DFT results

r2SCAN molecular dynamics run on O-modified TiN(100) (8.4 O nm⁻² added to the bare surface), recoil ejection of N from the surface, 0.71 nm² slab at 0 K, N launched at 10.14 eV along the outward normal from 2.26 Å below the top atom, 3 bonds to substrate Ti, single run finished: max. N restoring force = 5.53 eV/Å, upward shift of the nitrogen atom where the force is largest = 1.24 Å, θ_exit (from the surface normal, as the N comes clear) = 24 °, lateral kinetic energy of the N atom as it clears the surface = 0.10 eV, slab kinetic energy as the N atom clears the surface = 1.65 eV, maximum displacement magnitude among slab atoms when the N recoil has just cleared the surface = 0.44 Å